* orthorhombic Fe2SiP in No. 26, moments aligned ferromagnetically: PBEsol total magnetic moment per atom 0.23 μB/atom
* MgMn2Se3 in Cmcm: LDA total magnetic moment per atom 0.00 μB/atom
* rhombohedral RuCo in No. 166, in the unit cell of CoFe: PBEsol total magnetic moment per atom 0.00 μB/atom
* trigonal MnCrPSb in No. 156, in the unit cell of CrMnPAs: PBE total magnetic moment per atom 0.95 μB/atom
* hexagonal ZrVS2Te2 in No. 187: HSE06 total magnetic moment per atom 0.18 μB/atom
* tetragonal Sn3CuO4 in No. 123: PBE total magnetic moment per atom 0.09 μB/atom
* orthorhombic Pd4PtCo4Fe3 in No. 25, (010) biaxial strain, ε = -0.75%: PBEsol total magnetic moment per atom 1.44 μB/atom
* cubic SnAlPtMn in No. 216: PBE total magnetic moment per atom 0.93 μB/atom
* Sr2NiCoO6 in P4/mmm, -3.6% biaxial strain in the (100) plane, other dimensions held: PBE total magnetic moment per atom 0.37 μB/atom
* orthorhombic AlV2Y2Sb in No. 38: PBE (remark: not the ground state) total magnetic moment per atom 0.58 μB/atom
* rhombohedral BiLa2FeO6 in No. 148: r2SCAN total magnetic moment per atom 0.50 μB/atom
* cubic FeSi (iron monosilicide) in No. 225: PBE (remark: not the ground state) total magnetic moment per atom 0.58 μB/atom; vs observed: FeSi (phase not stated): saturation moment per atom = 0.1 μB (5 K, disordered alloy, per Fe atom, magnetisation measurements)
* orthorhombic V4Sb2O9 in No. 55: PBE+U total magnetic moment per atom 0.53 μB/atom
* cubic Mn3GaN (manganese gallium nitride) in No. 221: LDA total magnetic moment per atom 0.58 μB/atom
* tetragonal MnCoCu2O4 in No. 119: PBE total magnetic moment per atom 0.57 μB/atom
* BaFe2SnO6 in R3: SCAN total magnetic moment per atom 0.00 μB/atom